At the RPA@PBEsol//r²SCAN+rVV10 level, MoOCl₄(ads) on a-SiO₂, Si-CH₃ site density 4.1 /nm² (coverage 0.69 × 10¹⁴ cm⁻², molecular state) (remark: not checked against measurements; one small patch, and a learned potential made the glass) shows an E_ads (negative for stable adsorption) of -0.43 eV.
At the HSE06-D3//r²SCAN+rVV10 level, SiH₂I₂ adsorbate on a bare silicon (100) substrate, p(2×2) buckled-dimer surface (coverage 0.85 × 10¹⁴ cm⁻², molecular state) (remark: the same calculation in r2SCAN+rVV10 missed its lab check; at best metastable, as a reacted form is lower in r2SCAN+rVV10) shows an E_ads (negative for stable adsorption) of -1.13 eV.
At the ωB97M-V//r²SCAN+rVV10 level, SiMe3(NMe2) adsorbed on hydroxylated α-Al2O3(0001), with 15.3 bridging OH per nm² (coverage 0.73 × 10¹⁴ cm⁻², molecular state) (remark: not checked against measurements) shows an E_ads (negative for stable adsorption) of -0.86 eV.
At the vdW-DF2 level, CH₂/Ru(0001), clean surface (coverage 0.99 × 10¹⁴ cm⁻², molecular state) (remark: the same calculation in r2SCAN+rVV10 missed its lab check) shows an E_ads (negative for stable adsorption) of -3.83 eV.
At the ωB97M-V//r²SCAN+rVV10 level, MeSH adsorbed on amorphous Si3N4 with 4.3 NH2 and 4.3 NH per nm² (coverage 0.86 per nm², intact) (remark: not checked against measurements; one small patch, and a learned potential made the glass; the surface is metastable, as it has a lower form) shows an E_ads (negative for stable adsorption) of -0.58 eV.
At the optB88-vdW//rev-vdW-DF2 level, MoCp(CO)2(NO) adsorbed on Mo(321) (remark: the same calculation in rev-vdW-DF2 missed its lab check) shows an adsorption energy (negative values indicate binding) of -6.07 eV and a formation energy relative to Mo(s), CH₄(g), H₂O(g), NH₃(g) and H₂(g) of 5.35 eV.
According to ωB97M-V//r²SCAN+rVV10, InMe3 adsorbed on amorphous HfO2 with 6.7 F per nm² (coverage 0.84 × 10¹⁴ cm⁻², molecular state) (remark: not checked against measurements; one small patch, and a learned potential made the glass; the surface is metastable, as it has a lower form) has an E_ads (negative for stable adsorption) of -1.31 eV.
According to rev-vdW-DF2//r²SCAN+rVV10, hexafluoroacetylacetone (enol) adsorbed on hydroxylated anatase TiO2(001), with 4.7 terminal OH per nm² (coverage 0.78 per nm², intact) (remark: not checked against measurements; the real surface's reconstruction is left out) has an E_ads (negative for stable adsorption) of -0.69 eV.